Simulation summary

According to DFT (LDA), a Ta atom occupying a Nb lattice site (14-fold site) in C1 Nb6 P2 (C2/m) (1 in 18) (remark: doubtful: it includes the strain energy of another functional's geometry) has a ΔE_sub of 0.06 eV. At the r2SCAN+rVV10+SOC level, a sheet of Zr2TaSe6 (R-3) (2 layers) (remark: doubtful: the average over energy may be far from the value at the Fermi level itself, and can even change the other way) shows a density of electronic states g(E) within roughly 0.2 eV on either side of the Fermi level of 0.411 states/eV per atom.